{"formula": "orthorhombic TaRuO4", "sg": "Cmmm", "xc": "DFT (PBE)", "compression modulus [GPa]": 229}
{"formula": "WMoS4", "case": "freestanding sheet", "xc": "MACE-MPA-0+D3(BJ) (machine-learned potential)", "remark": "without LO-TO splitting", "ω_max(Γ) [cm⁻¹]": 452}
{"formula": "orthorhombic Ti5Mo2C3N4", "sg": "Imm2", "xc": "PET-OMAD-S (machine-learned potential)", "lowest optical-branch frequency at the BZ center (negative for an imaginary mode) [cm⁻¹]": 87.82}
{"formula": "hexagonal Nb5N6", "sg": "P63/mcm", "case": "(0001) in-plane biaxial strain of +3%", "xc": "r2SCAN meta-GGA", "electronic density of states near the Fermi level (within about 0.4 eV) [states/eV per atom]": 0.325, "E_strained − E_unstrained [meV per atom]": 34.43, "mean biaxial stress (tension positive) [GPa]": 15.94}